Calculated properties

[r²SCAN+rVV10] adsorbate-free Pt (111) facet, surface Pt atom (bonded to 9 Pt, and to 2 C of the adsorbate; 0.1 Å above the adsorbate-free surface's top heavy atom; one of 2 alike) beside intact adsorbed aniline, adsorbate coverage of 0.94 per nm²: min. Pt-Pt bond distance = 2.71 Å, longest Pt–Pt bond = 3.03 Å, minimum Pt–C bond distance to the adsorbed species = 2.14 Å, d_max(Pt–C_ads) = 2.48 Å